Simulation summary

Formula & Symmetry & System & Theory & Remark & Result & measured \\
\hline
ordered Mg$_{0.25}$Cd$_{0.5}$Hg$_{0.25}$Se$_{0.25}$Te$_{0.75}$ & Cm & - & DFT-PBEsol & - & bulk modulus 41 GPa & - \\
MgZnS2 & I-42d & +1% uniaxial strain along [110] & DFT-HSE06 & - & lattice constant a 5.582 Å; lattice constant c 10.98 Å; density 2.986 g/cm³; mean distance to the nearest neighbour 2.381 Å; shortest distance from S to its first shell of neighbours 2.359 Å; longest distance from S to its first shell of neighbours 2.451 Å & - \\
LuNi$_3$Cu$_2$ & P6/mmm & - & DFT-PBEsol & - & volume 13.1 Å³/atom & - \\
K2AcScSe4 & P2/m & - & DFT-PBEsol & - & static permittivity 17.8 & - \\
TiNb$_2$AlC$_2$ & P6$_3$/mmc & - & HISS & - & density of states within about 0.4 eV of the Fermi level 0.236 states/eV per atom & - \\
NaCaCdBi & F-43m & - & DFT-r2SCAN & - & volume 28.3 Å³/atom & - \\
GaAl2As2Sb & I-4m2 & at 1.5 GPa & DFT-r2SCAN & doubtful: the result may have an error that comes from the set-up or the analysis & lowest optical phonon at the zone centre (negative if imaginary) 74.11 cm⁻¹ & - \\
GaGeS & C2/m & - & DFT (LDA) & - & volume 21.6 Å³/atom & - \\
SnGeSb$_2$S$_5$ & R3m & - & DFT (LDA) & - & calculated band gap 0.00 eV & - \\
Y6Zn4AlGa & C2/m & - & SevenNet-0 (machine-learned potential) & - & volume 23.1 Å³/atom & - \\
LaNiAs & P6$_3$/mmc & - & TM & - & energy of formation -1.11 eV/atom & - \\
Sn$_2$Ge$_4$SiC & Fmm2 & +0.8% axial strain in the [001] direction & GFN1-xTB (tight binding) & - & lowest optical phonon at the zone centre (negative if imaginary) 39.40 cm⁻¹ & - \\
lonsdaleite Si & - & - & DFT-HSE06 & - & calculated band gap 0.96 eV & optical gap = 1.2 eV (4H, single crystal) \\
Zr$_6$Si$_2$P & P-62m & - & DFT-HSE06 & - & density of states within about 0.2 eV of the Fermi level 0.235 states/eV per atom & - \\
CaMgSe$_2$ & R-3m & - & DFT-PBEsol & - & lowest optical phonon at the zone centre (negative if imaginary) 116.5 cm⁻¹; mean electronic relative permittivity 6.241; mean linear thermal expansion coefficient at 300 K 15.40 10⁻⁶/K; thermal expansion coefficient across the c axis at 300 K 15.70 10⁻⁶/K; thermal expansion coefficient along the c axis at 300 K 14.82 10⁻⁶/K; mean Grüneisen parameter at 300 K 1.554 & - \\
ZrNbRuN$_3$ & P6$_3$22 & - & MACE-MPA-0 (machine-learned potential) & - & shear modulus (Hill average) 108.9 GPa; Young's modulus (Hill average) 290.1 GPa; elastic constant C11 452.1 GPa; elastic constant C12 212.7 GPa; elastic constant C13 189.5 GPa; elastic constant C33 507.5 GPa & - \\